Computed values

Calculations on HfWN in #156 with DFT (PBEsol) yield an orientation-averaged ρλ product of 13.15 10⁻¹⁶ Ω m², a basal-plane ρλ of 13.51 10⁻¹⁶ Ω m², a ρλ along the c-axis of 12.48 10⁻¹⁶ Ω m², an isotropic Poisson ratio (VRH) of 0.276, a polycrystalline longitudinal sound velocity of 5.359 km s⁻¹ and a transverse acoustic velocity v_T in polycrystalline form of 2.979 km s⁻¹.
With DFT (PBEsol), we obtain for RhNiAl2 in #123 an orientation-averaged ρλ product of 11.05 10⁻¹⁶ Ω m², a basal-plane ρλ of 11.62 10⁻¹⁶ Ω m², a ρλ along the c-axis of 10.07 10⁻¹⁶ Ω m², an isotropic Poisson ratio (VRH) of 0.305, a polycrystalline longitudinal sound velocity of 6.519 km s⁻¹ and a transverse acoustic velocity v_T in polycrystalline form of 3.452 km s⁻¹.
With DFT (PBEsol), we obtain for TaRuRhTi in P4mm an orientation-averaged ρλ product of 8.252 10⁻¹⁶ Ω m², a basal-plane ρλ of 9.028 10⁻¹⁶ Ω m², a ρλ along the c-axis of 7.040 10⁻¹⁶ Ω m², an isotropic Poisson ratio (VRH) of 0.340, a polycrystalline longitudinal sound velocity of 5.464 km s⁻¹ and a transverse acoustic velocity v_T in polycrystalline form of 2.691 km s⁻¹.
With DFT (PBEsol), we obtain for VNbCN in #156 an orientation-averaged ρλ product of 9.798 10⁻¹⁶ Ω m², a basal-plane ρλ of 9.916 10⁻¹⁶ Ω m², a ρλ along the c-axis of 9.570 10⁻¹⁶ Ω m², an isotropic Poisson ratio (VRH) of 0.292, a polycrystalline longitudinal sound velocity of 8.493 km s⁻¹ and a transverse acoustic velocity v_T in polycrystalline form of 4.599 km s⁻¹.
Calculations on PdNiSn2 in #164 with r2SCAN meta-GGA yield an orientation-averaged ρλ product of 9.372 10⁻¹⁶ Ω m², a basal-plane ρλ of 7.575 10⁻¹⁶ Ω m², a ρλ along the c-axis of 17.83 10⁻¹⁶ Ω m², an isotropic Poisson ratio (VRH) of 0.341, a polycrystalline longitudinal sound velocity of 4.455 km s⁻¹ and a transverse acoustic velocity v_T in polycrystalline form of 2.188 km s⁻¹.
With DFT (PBEsol), we obtain for HfTiC in #160 an orientation-averaged ρλ product of 13.38 10⁻¹⁶ Ω m², a basal-plane ρλ of 11.75 10⁻¹⁶ Ω m², a ρλ along the c-axis of 18.54 10⁻¹⁶ Ω m², an isotropic Poisson ratio (VRH) of 0.259, a polycrystalline longitudinal sound velocity of 5.240 km s⁻¹ and a transverse acoustic velocity v_T in polycrystalline form of 2.988 km s⁻¹.
With DFT (PBEsol), we obtain for WAlC2 in #156 an orientation-averaged ρλ product of 15.01 10⁻¹⁶ Ω m², a basal-plane ρλ of 16.78 10⁻¹⁶ Ω m², a ρλ along the c-axis of 12.40 10⁻¹⁶ Ω m², an isotropic Poisson ratio (VRH) of 0.348, a polycrystalline longitudinal sound velocity of 5.953 km s⁻¹ and a transverse acoustic velocity v_T in polycrystalline form of 2.873 km s⁻¹.
With DFT (PBEsol), we obtain for NbMo3 in P4/mmm an orientation-averaged ρλ product of 7.480 10⁻¹⁶ Ω m², a basal-plane ρλ of 7.410 10⁻¹⁶ Ω m², a ρλ along the c-axis of 7.624 10⁻¹⁶ Ω m², an isotropic Poisson ratio (VRH) of 0.310, a polycrystalline longitudinal sound velocity of 6.362 km s⁻¹ and a transverse acoustic velocity v_T in polycrystalline form of 3.340 km s⁻¹.